Crystal & Space group & System & Theory & Remark & Result \\
\hline
trigonal Au$_2$Pd$_2$Mo & P$\bar{3}$m1 & neutral O in an interstitial position (O$_{i}$), 35-atom host supercell & PBEsol & - & density of electronic states g(E) within roughly 0.4 eV on either side of the Fermi level 0.692 states/eV per atom \\
tetragonal AlGaTi (001) & I4$_1$/amd & film thickness 6.0 Å & SG4 & - & WF 4.25 eV \\
HoPO4 & I41/amd & (110) surface, 9.8 Å film & HSE06 & - & E$_{vac}$ − E$_{CBM}$ 2.72 eV \\
Ba2ScSbO6 & Fm-3m & S substituting for O, 1 in 24 & SevenNet-l3i5 (machine-learned potential) & - & energy of substitution 3.84 eV \\
elpasolite ErNaCs$_2$Cl$_6$ & - & Sc replacing Er (Sc$_{Er}$), 1 of 4 replaced & PBEsol & - & spin polarization near E$_F$ -98.45 %; net spin magnetisation per cell 9 μ_B; highest spin moment of any atom 2.845 μ_B \\
YHfP2 & R-3m & (11-20) surface, 3.8 Å film & r²SCAN+SOC & doubtful & density of electronic states g(E) within roughly 0.2 eV on either side of the Fermi level 0.491 states/eV per atom \\
trigonal Al$_6$AgNiPt$_2$ (11$\bar{2}$0) & P3m1 & film thickness 4.2 Å & r2SCAN & - & average nearest-neighbor distance 2.489 Å; z$_{max}$ − z$_{min}$ of the slab's atomic positions 2.547 Å; shortest nearest-neighbor distance 2.372 Å \\
monoclinic Al$_2$Ga$_4$P$_3$As$_3$ & Pm & - & r2SCAN & - & lattice parameter a 6.816 Å; length of lattice vector b 3.936 Å; c 9.631 Å \\